{"formula": "GdIr2Si2", "sg": "I4/mmm, tetragonal", "case": "(001) biaxial strain, ε = -1%", "xc": "PBEsol", "strain along the (001) plane normal [%]": 0.690}
{"formula": "AuGeAs2", "sg": "C2/m, monoclinic", "xc": "HISS+SOC", "DOS near E_F (about ±0.2 eV) [states/eV per atom]": 0.232, "average band velocity magnitude at E_F [10⁵ m/s]": 10.97}